First-principles data

a single Ti adatom on Cu(110) under 3% of biaxial compression by transition-state theory on PBEsol with r2SCAN+rVV10's prefactor (remark: not checked against measurements; the adatom is metastable, as it's lower once it enters or rearranges the surface; only a scale, as the barrier is under 3 kT) -> single-path hopping rate in the most favorable direction at 100 °C 2.2e+11 s⁻¹, single-path hopping rate in the most favorable direction at 250 °C 4.6e+11 s⁻¹, single-path hopping rate in the most favorable direction at 400 °C 6.8e+11 s⁻¹